* wurtzite-structure (B4) CoO(0001) with 5.7 bridging OH per nm², standing in for the native oxide of cobalt, reaction O-H* + Si(nPr)(OMe)3 → O-Si(nPr)(OMe)2* + MeOH (Si(nPr)(OMe)3 = trimethoxy(propyl)silane), surface cell area 1.40 nm²: r2SCAN+rVV10 length of the new Si-O bond in the product 1.60 Å
* non-crystalline Al2O3 with 7.2 surface OH groups per square nanometer, reaction SiH2Cl2 → SiH2Cl* + Cl* (with one of the surface's OH pulled off it and onto the Si, so that the unit has no bond to the surface), surface cell area 1.11 nm²: r2SCAN+rVV10 (remark: a product has no bond to the surface, and might desorb; one patch of a glass that a learned potential made; other bonds change too; the slab has a lower form) length of the new Si-O bond in the product 1.61 Å, length of the new Cl-Al bond in the product 2.66 Å
* non-crystalline HfO2 with 6.7 surface OH groups per square nanometer, reaction SiMe2(C2H4CF3)(NMe2) → SiMe2(C2H4CF3)* + NMe2* (SiMe2(C2H4CF3)(NMe2) = (dimethylamino)dimethyl(3,3,3-trifluoropropyl)silane), surface cell area 1.19 nm²: r2SCAN+rVV10 (remark: one patch of a glass that a learned potential made; other bonds change too) length of the new Si-O bond in the product 1.67 Å, length of the new N-Hf bond in the product 2.14 Å